| crystal | theory | remark | result |
|---|---|---|---|
| amorphous Al0.8Si0.2O1.6 on 4H-SiC | r²SCAN | a learned potential made the glass | ρ (insulator) 2.62 g/cm³; relative permittivity of the insulating film at optical frequencies 2.45 |
| amorphous Y2O3 gate dielectric on GaN | r²SCAN | a learned potential made the glass | ρ (insulator) 5.00 g/cm³; relative permittivity of the insulating film at optical frequencies 3.81 |
| amorphous Al0.5Sn0.5O1.07N0.46 gate dielectric on GaN | r²SCAN | a learned potential made the glass | ρ (insulator) 4.87 g/cm³ |
| amorphous Si0.7Hf0.3O1.71N0.19 gate dielectric on 4H-SiC | r²SCAN | a learned potential made the glass | ρ (insulator) 3.91 g/cm³; relative permittivity of the insulating film at optical frequencies 2.65 |
| amorphous Sc0.7Er0.3O1.5 gate dielectric on GaN | r²SCAN | a learned potential made the glass | ρ (insulator) 5.28 g/cm³; relative permittivity of the insulating film at optical frequencies 3.99 |
| amorphous Al0.8B0.2O1.5 gate dielectric on GaN | r²SCAN | a learned potential made the glass | ρ (insulator) 2.67 g/cm³; relative permittivity of the insulating film at optical frequencies 2.52 |
| amorphous Al0.5Ge0.5O1.5N0.17 gate dielectric on GaN | r²SCAN | a learned potential made the glass | ρ (insulator) 3.36 g/cm³; relative permittivity of the insulating film at optical frequencies 2.73 |
| amorphous Y0.6P0.4O1.9 gate dielectric on 4H-SiC | r²SCAN | a learned potential made the glass | ρ (insulator) 3.87 g/cm³; relative permittivity of the insulating film at optical frequencies 2.96 |
| amorphous Sc0.6Al0.4O0.91N0.39 gate dielectric on GaN | r²SCAN | a learned potential made the glass | ρ (insulator) 3.42 g/cm³; relative permittivity of the insulating film at optical frequencies 4.33 |
| amorphous Al0.5Sn0.5O1.27N0.32 gate dielectric on GaN | r²SCAN | a learned potential made the glass | ρ (insulator) 4.72 g/cm³ |
| amorphous Hf2Tm2O7 gate dielectric on 4H-SiC | r²SCAN | a learned potential made the glass | ρ (insulator) 9.10 g/cm³; relative permittivity of the insulating film at optical frequencies 3.95 |
| amorphous Ba0.7La0.3O1.15 on GaN | r²SCAN | a learned potential made the glass | ρ (insulator) 5.26 g/cm³; relative permittivity of the insulating film at optical frequencies 3.66 |
| amorphous Ge0.5Nb0.5O1.37N0.59 gate dielectric on 4H-SiC | r²SCAN | a learned potential made the glass | ρ (insulator) 4.10 g/cm³; relative permittivity of the insulating film at optical frequencies 4.24 |
| amorphous Sr2Ta2O7 gate dielectric on 4H-SiC | r²SCAN | a learned potential made the glass | ρ (insulator) 5.97 g/cm³; relative permittivity of the insulating film at optical frequencies 3.29 |
| amorphous AlN0.78O0.33 gate dielectric on GaN | r²SCAN | a learned potential made the glass | ρ (insulator) 2.86 g/cm³; relative permittivity of the insulating film at optical frequencies 3.76 |
| amorphous Hf0.8Mg0.2O1.8 on GaN | r²SCAN | a learned potential made the glass | ρ (insulator) 8.25 g/cm³; relative permittivity of the insulating film at optical frequencies 3.93 |